DFT results

DFT (r2SCAN) run on Sn₂Ag₃La₂ (C2/m) finished: mean Bader basin volume (La) = 24.4 Å³, mean Bader basin volume (Ag) = 23.2 Å³, mean Bader basin volume (Sn) = 29.7 Å³
DFT (r2SCAN) run on HfPtGe (Pnma) finished: field gradient Vzz (Hf) = -8.80 ×10²¹ V/m², field gradient's asymmetry (Hf) = 0.18, quadrupole coupling size (Hf) = 717 MHz, highest NQR line (Hf) = 153 MHz, field gradient Vzz (Ge) = 5.37 ×10²¹ V/m², field gradient's asymmetry (Ge) = 0.10
DFT (r2SCAN) run on Sr2GaTaO6 (I4/m) finished: density = 7.07 g/cm³
DFT (r2SCAN) run on ZnCu₂Y (Pnma) finished: permittivity at 633 nm (ε1) = -5.7, permittivity at 633 nm (ε2) = 19
r2SCAN+U run on WMn₃O₆ (R3) finished: mean Bader charge (Mn) = 1.56 e, mean Bader charge (W) = 3.16 e, mean Bader charge (O) = -1.31 e
r2SCAN+rVV10 run on BaMnP2Se8 (P-3) finished: bulk modulus = 35 GPa
DFT (r2SCAN) run on Tl₂Pd₃Sr (P6/mmm) finished: states at the Fermi level per eV per atom of its element (Sr 4d) = 0.16, states at the Fermi level per eV per atom of its element (Pd 4d) = 0.14, states at the Fermi level per eV per atom of its element (Tl 6s) = 0.038, states at the Fermi level per eV per atom of its element (Tl 6p) = 0.31
DFT (r2SCAN) run on LaY3Ag4 (P4/mmm) finished: resistivity times mean free path along worst axis = 15.2 ×10⁻¹⁶ Ω m²
r2SCAN+rVV10 run on In₅As₃Se₃ (Pmm2) finished: shear modulus = 17.2 GPa, Young's modulus = 45.1 GPa, Poisson ratio = 0.31, density = 5.39 g/cm³, hydrostatic bulk modulus = 38.8 GPa, universal anisotropy index = 2.0
DFT (r2SCAN) run on FeMnGe (P-62m) finished: states at the Fermi level per eV per atom of its element (Mn 3d) = 0.26, states at the Fermi level per eV per atom of its element (Fe 3d) = 1.31, states at the Fermi level per eV per atom of its element (Ge 4s) = 0.019, states at the Fermi level per eV per atom of its element (Ge 4p) = 0.15
DFT (r2SCAN) run on CaSrSi₃ (Cmcm) finished: density = 3.05 g/cm³
r2SCAN+U run on Ta₃CeO₉ (C2/m) finished: bulk over shear modulus = 2.07, longitudinal sound speed = 6.13 km/s, transverse sound speed = 3.32 km/s, mean sound speed = 3.71 km/s, Debye temperature = 481 K, minimum lattice thermal conductivity = 1.4 W/(m K)